First-principles data

the (110) Cr1 Mo4 Ta3 surface in No. 123 (slab thickness = 8.9 Å) was studied in DFT (PBEsol), where its electron work function equals 4.7 eV.

the (11-20) Ag2 Ba1 surface in No. 191 (slab thickness = 7.2 Å) was studied in r2SCAN meta-GGA, where its electron work function equals 2.9 eV.

the (11-20) Al1 Co1 Rh2 surface in No. 156 (slab thickness = 5.4 Å) was studied in DFT (PBEsol), where its electron work function equals 4.7 eV.

The (10-10) surface of Sc3ZnAl3Ge2 in P-62m (5.9 Å film) was studied in DFT (PBEsol) (remark: doubtful), where its electron work function equals 3.4 eV.